First-principles data

- Mg3YCu8 in Cm, Mn substituting for Cu (site 1 of 4), 1 in 24: BEEF-vdW mean density of states in a window of roughly ±0.4 eV centred on E_F 0.489 states/eV per atom, spin polarization around the Fermi energy -5.48 %, total spin magnetic moment of the cell 3.568 Bohr magnetons, max. atomic spin moment m_s 3.314 Bohr magnetons